Computed values

With B3LYP-D4/C-PCM with no outer waters, we obtain for [Mn(C4H4O6)(H2O)4]+ (solvent: water) (octahedral, quintet, ligand bound by 1 alcohol O and 1 carboxyl O, protonated at alcohol O and carboxyl O; ligand, in any protonation state: L-tartrate) a length of the O–H bond to the most positive H atom of 0.973 Å, a zero-point vibrational energy of 503.4 kJ/mol and a number of atoms directly bonded to the manganese atom of 6.

Calculations on Sc on Hf's site next to Y on Hf's site in monoclinic HfO2 (space group P21/c) (charge -1, spin 1/2, about C1 symmetry, nucleus: Sc with 7 O at 2.06 to 2.26 Å, part of the defect, 2.15 Å from the atom with the most spin) with PBEsol on HSE06 geometries (remark: transition-metal guests' couplings missed their lab check; this charge is never the stable one) yield an isotropic ⁴⁵Sc hyperfine coupling constant A_iso of -8.60 MHz and a b(⁴⁵Sc) (where A_∥ = a + 2b) of 0.26 MHz.

With detailed balance with unit sticking on optB88-vdW//rev-vdW-DF2, we obtain for Al(hfac)Cl2 adsorbed on Al/Cu-terminated θ-CuAl2(101) (hfac: hexafluoroacetylacetonate) (remark: the same calculation in rev-vdW-DF2 missed its lab check on binding energies; the surface itself rearranges) a log10 of the desorption rate constant in s⁻¹ at 200 °C of -1.5, a log10 of the desorption rate constant in s⁻¹ at 300 °C of 2.0 and a log10 of the desorption rate constant in s⁻¹ at 400 °C of 4.4.

With LAK on r2SCAN geometries, we obtain for an O atom (bonded to 3 In and 1 Zn; 3.50 Å from the defect) at interstitial H (charge +1; as a hydroxyl; nearest metals In at 2.6 Å, In at 2.7 Å, In at 2.8 Å, In at 2.9 Å and In at 3.0 Å) in amorphous ternary oxide containing indium and zinc in a mole ratio of 2 to 1 (remark: such values missed their lab check; a learned potential made the glass) a ¹⁷O quadrupolar coupling constant C_Q of 1.35 MHz.